First-principles data

Task: estimate the r2SCAN on HSE06 geometries result for As on O's site in wurtzite ZnO in P63mc (charge 0, spin 1/2, about Cs symmetry, nucleus: As with 4 Zn at 2.33 to 2.35 Å, part of the defect and with the most spin).
Answer: quadrupole coupling constant e²qQ/h of ⁷⁵As 233 MHz and ∫(ρ↑ − ρ↓) dV over the atom's Voronoi cell 0.488 electrons

Q: What does LAK on r2SCAN geometries give for SiGe (space group F-43m) doped with Tl to 1.5×10²¹ cm⁻³ (6.25% substitution of Si) (ordered alloy, periodic dopants in charge state q = 0, undoped lattice parameters from r2SCAN, w/o SOC) (remark: not checked against measurements)?
A: The L-valley energy relative to the conduction band minimum in the undoped host is 0.450 eV and the doping-induced change in the conduction valley offset EL − Ec is 0.025 eV.